First-principles data

Formula, Space group, System, Functional, Remark, Result
rhombohedral Zr₂V₂W₃ intermetallic, #166, -, SevenNet-0 (machine-learned potential), -, stiffness matrix element C44 20.12 GPa; Hill-averaged Poisson ratio 0.443; aggregate compressional wave velocity V_P 4.378 km/s; polycrystalline shear wave velocity 1.399 km/s; Debye temperature derived from elastic moduli 184.7 K
tetragonal iron aluminum silicide (Fe₃Al₂Si), #123, -, DFT (PBEsol), doubtful: it relaxed to a cell whose proportions differ from the given one's by over 8%, bulk elastic modulus 212 GPa
hexagonal sodium thallium selenide (NaTlSe₂), #187, -, DFT (PBEsol), -, heat of formation -0.52 eV/atom
HgPdAu6, I4/mmm, -, MS0, -, mean atomic volume 16.9 Å3/atom
trigonal Sn₂SSeTe₂, #156, +2% biaxial strain parallel to (0001), LDA (VWN), -, theoretical energy band gap 0.00 eV
rhombohedral lithium nitride (LiN₃), #166, -, HSEsol, -, mean atomic volume 10.7 Å3/atom
WZ InAs, -, +0.8% uniaxial deformation along [0001], DFT (r2SCAN), -, average lateral strain -0.167 %
tetragonal ZrPt₂Cu intermetallic, #139, -, HISS, -, mean atomic volume 15.5 Å3/atom
Li2GeTe3, Imm2, -, hybrid DFT (HSE06), -, mean atomic volume 30.2 Å3/atom
alpha-Zn₂V₂O₇, -, shear strain of +0.75% between the [010] and [100] directions, DFT (PBEsol), -, energy relative to the unstrained structure 0.055 meV atom⁻¹; tangential stress 0.178 GPa
orthorhombic magnesium zirconium nitride (MgZr₃N), #47, -, GAM, -, theoretical energy band gap 0.00 eV
tetragonal Rb₂MoOBr₅, #107, with the lattice vectors of Cs₂MoOBr₅, hybrid DFT (HSE06), -, average nearest-neighbor distance 2.669 Å; mean bond length between the Rb site and its 12 nearest neighbours 3.882 Å
tetragonal Zr₄Au₃In intermetallic, #123, -, DFT (PBEsol), -, stiffness matrix element C33 198.3 GPa; stiffness matrix element C44 82.14 GPa; Hill-averaged Poisson ratio 0.351; aggregate compressional wave velocity V_P 4.081 km/s; polycrystalline shear wave velocity 1.954 km/s; Debye temperature derived from elastic moduli 243.4 K
HgZnSn2P4, I-4, -, DFT (r2SCAN), -, theoretical energy band gap 0.64 eV
orthorhombic BaSr₃H₄P₄, #44, -, PET-MAD-S 1.6 (machine-learned potential), -, heat of formation -0.80 eV/atom
SrTiF6, R-3m, "-2.25% biaxial strain in the (0001) plane, other dimensions held", DFT (r2SCAN), -, energy relative to the unstrained structure 7.710 meV atom⁻¹; mean in-plane stress (negative in compression) -4.615 GPa
trigonal hafnium tantalum niobium carbide (HfTaNbC₃), #156, +1.2% biaxial strain parallel to (11-20), PET-MAD-S 1.6 (machine-learned potential), -, energy relative to the unstrained structure 5.099 meV atom⁻¹; mean in-plane stress (negative in compression) 5.786 GPa
rhombohedral beryllium mercury zinc sulfide (BeHgZn₂S₄), #160, -, DFT (PBEsol), without LO-TO splitting, top zone-centre optical mode 599 cm⁻¹
rhombohedral In₄GaSb₃As₂, #160, -, DFT (r2SCAN), -, mean atomic volume 31.2 Å3/atom
LiCo2Ge, Fm-3m, -, hybrid DFT (HSE06), -, density of states within about 0.2 eV of the Fermi energy 0.263 states/eV per atom; average v_F 7.842 10⁵ m/s
BaSrCu2S2F2, P4mm, -, PBEsol+U, -, theoretical min. direct gap 2.140 eV
monoclinic Cd₂BeZnS₃Se, #6, -, PET-OMAD-S (machine-learned potential), -, polycrystalline shear wave velocity 2.365 km/s; Debye temperature derived from elastic moduli 285.5 K
Ba2SrCl6, P-62m, +1.5% shear strain between [1-100] and [0001], B3LYP, -, theoretical energy band gap 6.10 eV
rhombohedral barium magnesium zinc oxide (Ba₆MgZnO₈), #155, -, SG4, -, mean atomic volume 18.2 Å3/atom